cubic NiSn (space group #221), at the lattice parameters of NiAl | SevenNet-l3i5 (machine-learned potential) | isotropic aggregate V_P: 6.574 km/s | aggregate shear-wave velocity V_S: 2.333 km/s | Debye temperature from elastic constants: 344.6 K
cubic SnTe | r2SCAN | isotropic aggregate V_P: 3.681 km/s | aggregate shear-wave velocity V_S: 2.213 km/s | Debye temperature from elastic constants: 228.7 K [lab value: longitudinal speed of sound 3250 m/s (ultrasonic pulse echo), transverse speed of sound 1838 m/s, Debye temperature 140 K (cubic)]
Fe7Pt (space group Im-3m) | EAM (force field) | isotropic aggregate V_P: 5.533 km/s | aggregate shear-wave velocity V_S: 2.884 km/s | Debye temperature from elastic constants: 425.3 K
In3PAsSb (space group P3m1) | PBE (remark: doubtful: the k-mesh, or the interpolation on it, may be too coarse) | isotropic aggregate V_P: 3.712 km/s | aggregate shear-wave velocity V_S: 1.913 km/s | Debye temperature from elastic constants: 203.5 K
cubic Ti4C3N (space group #221), at the lattice parameters of Hf4C3N | MACE-MPA-0 (machine-learned potential) | isotropic aggregate V_P: 8.195 km/s | aggregate shear-wave velocity V_S: 5.381 km/s | Debye temperature from elastic constants: 761.7 K
cubic HfMn (space group #221) | AM05 (remark: doubtful: the cell isn't fully relaxed) | isotropic aggregate V_P: 4.660 km/s | aggregate shear-wave velocity V_S: 2.430 km/s | Debye temperature from elastic constants: 326.6 K
MgSnO3 (space group Pm-3m) | CHGNet 0.3.0 (machine-learned potential) | isotropic aggregate V_P: 7.419 km/s | aggregate shear-wave velocity V_S: 3.258 km/s | Debye temperature from elastic constants: 464.8 K
tetragonal In2AlSb3 (space group #119) | PBE (remark: doubtful: the result may have an error that comes from the set-up or the analysis) | isotropic aggregate V_P: 3.652 km/s | aggregate shear-wave velocity V_S: 2.030 km/s | Debye temperature from elastic constants: 207.2 K
Ni | PET-OMat-S (machine-learned potential) | isotropic aggregate V_P: 6.045 km/s | aggregate shear-wave velocity V_S: 3.207 km/s | Debye temperature from elastic constants: 483.2 K [lab value: longitudinal speed of sound 5480 m/s, or 5.48 km/s, transverse speed of sound 3000 m/s (298 K), Debye temperature 390 K (fcc)]
wurtzite GaAs (space group #186) | r2SCAN | isotropic aggregate V_P: 5.055 km/s | aggregate shear-wave velocity V_S: 2.988 km/s | Debye temperature from elastic constants: 347.8 K [lab value: GaAs (F-43m): longitudinal speed of sound 5150 m/s, or 5.15 km/s, transverse speed of sound 3.35 km/s (single crystal, 300 K, piezoelectrically active shear mode); GaAs (cubic, F-43m): Debye temperature 344 K]
cubic V6SiAs (space group #200) | PET-OMAD-S (machine-learned potential) | isotropic aggregate V_P: 6.841 km/s | aggregate shear-wave velocity V_S: 3.775 km/s | Debye temperature from elastic constants: 537.5 K
monoclinic ordered AlP0.5As0.5 (space group #8) | PBE | isotropic aggregate V_P: 6.653 km/s | aggregate shear-wave velocity V_S: 3.804 km/s | Debye temperature from elastic constants: 448.1 K